Calculated properties

- amorphous In-Ga-Zn-O (In:Ga:Zn = 2:1:3), Zn atom (bonded to 4 O; 2.53 Å from the defect) at interstitial H (charge +1; as a hydroxyl; nearest metals In at 2.4 Å, Zn at 2.4 Å, Zn at 2.5 Å, Zn at 2.6 Å and Zn at 2.7 Å): r²SCAN (remark: not checked against measurements; a learned potential made the glass; without the cell's charged background, about 0.2 eV higher per unit of positive charge; with the core hole its sign may differ) initial-state Zn 1s binding-energy shift (relative to its element's mean in the defect-free film) -0.02 eV, initial-state Zn 1s binding-energy shift (relative to the same atom without the defect) -0.21 eV
- a-InZnO (In:Zn = 1:5), Zn atom (with a share of the trapped electrons; neighbours O at 1.95 and 2.00 Å; nearest metal Zn at 2.37 Å; 4.43 Å from the defect) at interstitial H (charge -1; as a hydroxyl; nearest metals Zn at 2.4 Å, Zn at 2.5 Å, Zn at 2.7 Å, Zn at 2.8 Å and Zn at 2.8 Å): r²SCAN (remark: not checked against measurements; a learned potential made the glass; it may ionize in a larger cell; metals trap two of the electrons, and in HSE06 such forms are almost never as stable as charge +1; without the cell's charged background, about 0.2 eV higher per unit of positive charge; with the core hole its sign may differ) initial-state Zn 1s binding-energy shift (relative to its element's mean in the defect-free film) 0.93 eV, initial-state Zn 1s binding-energy shift (relative to the same atom without the defect) 0.42 eV
- amorphous Ga-Zn oxide (Ga:Zn = 1:5), Zn atom (bonded to 4 O; 3.55 Å from the defect) at an O vacancy holding one H (charge +1; as H on metal; the missing O was bonded to 4 Zn; nearest metals Zn at 1.6 Å, Zn at 2.0 Å, Zn at 2.1 Å, Zn at 2.9 Å and Zn at 3.5 Å): r²SCAN (remark: not checked against measurements; a learned potential made the glass; without the cell's charged background, about 0.2 eV higher per unit of positive charge; with the core hole its sign may differ) initial-state Zn 1s binding-energy shift (relative to its element's mean in the defect-free film) -0.23 eV, initial-state Zn 1s binding-energy shift (relative to the same atom without the defect) -0.02 eV
- a-InZnO (In:Zn = 2:1), Zn atom (bonded to 4 O; 3.57 Å from the defect) at an O vacancy (charge 0; the missing O was bonded to 3 In; nearest metals In at 1.6 Å, In at 2.0 Å, In at 2.1 Å, Zn at 3.6 Å and Zn at 3.6 Å): r²SCAN (remark: not checked against measurements; a learned potential made the glass; with the core hole its sign may differ) initial-state Zn 1s binding-energy shift (relative to its element's mean in the defect-free film) -0.05 eV, initial-state Zn 1s binding-energy shift (relative to the same atom without the defect) 0.00 eV
- a-InZnO (In:Zn = 1:2), Zn atom (bonded to 4 O; 3.51 Å from the defect) at an O vacancy with two H 4.1 and 4.2 Å away (charge 0; as two H on metals; the missing O was bonded to 4 In; the metals nearest to the vacant site are In at 2.3 Å, In at 2.6 Å, In at 2.6 Å, In at 2.8 Å and Zn at 3.0 Å): r²SCAN (remark: not checked against measurements; a learned potential made the glass; with the core hole its sign may differ) initial-state Zn 1s binding-energy shift (relative to its element's mean in the defect-free film) -0.05 eV, initial-state Zn 1s binding-energy shift (relative to the same atom without the defect) -0.05 eV
- amorphous In-Ga-Zn-O (In:Ga:Zn = 1:1:2), Zn atom (bonded to 4 O; 3.89 Å from the defect) at an O vacancy holding one H (charge -1; as H on metal; the missing O was bonded to 1 Ga and 2 Zn; nearest metals Zn at 1.6 Å, Ga at 1.7 Å, Zn at 2.1 Å, Zn at 3.2 Å and Ga at 3.3 Å): r²SCAN (remark: not checked against measurements; a learned potential made the glass; it may ionize in a larger cell; metals trap two of the electrons, and in HSE06 such forms are almost never as stable as charge +1; without the cell's charged background, about 0.2 eV higher per unit of positive charge; with the core hole its sign may differ) initial-state Zn 1s binding-energy shift (relative to its element's mean in the defect-free film) 0.20 eV, initial-state Zn 1s binding-energy shift (relative to the same atom without the defect) -0.01 eV
- a-InZnO (In:Zn = 1:3), Zn atom (bonded to 5 O and 1 H; to 5 O without the defect; 2.07 Å from the defect) at an O vacancy holding one H (charge -1; as H on metal; the missing O was bonded to 1 In and 3 Zn; nearest metals Zn at 1.3 Å, In at 2.0 Å, Zn at 2.1 Å, Zn at 2.3 Å and Zn at 3.1 Å): r²SCAN (remark: not checked against measurements; a learned potential made the glass; it may ionize in a larger cell; metals trap two of the electrons, and in HSE06 such forms are almost never as stable as charge +1; without the cell's charged background, about 0.2 eV higher per unit of positive charge; with the core hole its sign may differ) initial-state Zn 1s binding-energy shift (relative to its element's mean in the defect-free film) -0.16 eV, initial-state Zn 1s binding-energy shift (relative to the same atom without the defect) 0.03 eV
- amorphous In-Ga-Zn oxide (In:Ga:Zn = 1:3:6), Zn atom (bonded to 4 O; 3.35 Å from the defect) at an O vacancy with one H 2.5 Å away (charge -1; as H on metal; the missing O was bonded to 1 Ga and 2 Zn; the metals nearest to the vacant site are Zn at 1.3 Å, Ga at 1.7 Å, Ga at 2.8 Å, Zn at 2.9 Å and Zn at 3.4 Å): r²SCAN (remark: not checked against measurements; a learned potential made the glass; metals trap two of the electrons, and in HSE06 such forms are almost never as stable as charge +1; without the cell's charged background, about 0.2 eV higher per unit of positive charge; with the core hole its sign may differ) initial-state Zn 1s binding-energy shift (relative to its element's mean in the defect-free film) -0.16 eV, initial-state Zn 1s binding-energy shift (relative to the same atom without the defect) -0.45 eV
- a-GaZnO (Ga:Zn = 1:1), Zn atom (bonded to 4 O; 2.53 Å from the defect) (the lower in shift of 2 such) at an O vacancy holding two H (charge +2; as one H on metal and a hydroxyl; the missing O was bonded to 1 Ga and 2 Zn; nearest metals Ga at 1.7 Å, Zn at 2.1 Å, Zn at 2.1 Å, Zn at 2.9 Å and Zn at 3.8 Å): r²SCAN (remark: not checked against measurements; a learned potential made the glass; without the cell's charged background, about 0.2 eV higher per unit of positive charge; with the core hole its sign may differ) initial-state Zn 1s binding-energy shift (relative to its element's mean in the defect-free film) -0.05 eV, initial-state Zn 1s binding-energy shift (relative to the same atom without the defect) 0.52 eV
- a-GaZnO (Ga:Zn = 2:1), Zn atom (bonded to 4 O; 4.00 Å from the defect) at interstitial H (charge -1; as a hydroxyl; nearest metals Ga at 2.5 Å, Ga at 2.7 Å, Ga at 3.1 Å, Ga at 3.3 Å and Ga at 3.3 Å): r²SCAN (remark: not checked against measurements; a learned potential made the glass; metals trap two of the electrons; includes a lasting rearrangement of the glass; without the cell's charged background, about 0.2 eV higher per unit of positive charge; with the core hole its sign may differ) initial-state Zn 1s binding-energy shift (relative to its element's mean in the defect-free film) -0.34 eV, initial-state Zn 1s binding-energy shift (relative to the same atom without the defect) -0.42 eV
- amorphous In-Ga-Zn-O (In:Ga:Zn = 5:1:6), Zn atom (bonded to 4 O; 2.57 Å from the defect) at interstitial H (charge -1; as a hydroxyl; nearest metals Zn at 2.5 Å, Zn at 2.6 Å, Ga at 2.7 Å, In at 2.7 Å and In at 2.8 Å): r²SCAN (remark: not checked against measurements; a learned potential made the glass; it may ionize in a larger cell; metals trap two of the electrons, and in HSE06 such forms are almost never as stable as charge +1; includes a lasting rearrangement of the glass; without the cell's charged background, about 0.2 eV higher per unit of positive charge; with the core hole its sign may differ) initial-state Zn 1s binding-energy shift (relative to its element's mean in the defect-free film) 0.05 eV, initial-state Zn 1s binding-energy shift (relative to the same atom without the defect) 0.20 eV
- amorphous In-Ga-Zn-O (In:Ga:Zn = 2:1:1), Zn atom (bonded to 4 O; 3.44 Å from the defect) at an O vacancy with one H 3.1 Å away (charge -1; as H on metal; the missing O was bonded to 1 Ga and 2 Zn; the metals nearest to the vacant site are Zn at 1.6 Å, Ga at 1.6 Å, Zn at 2.2 Å, Zn at 2.6 Å and In at 3.3 Å): r²SCAN (remark: not checked against measurements; a learned potential made the glass; the structure isn't a minimum in HSE06; it may ionize in a larger cell; metals trap two of the electrons, and in HSE06 such forms are almost never as stable as charge +1; without the cell's charged background, about 0.2 eV higher per unit of positive charge; with the core hole its sign may differ) initial-state Zn 1s binding-energy shift (relative to its element's mean in the defect-free film) -0.33 eV, initial-state Zn 1s binding-energy shift (relative to the same atom without the defect) 0.03 eV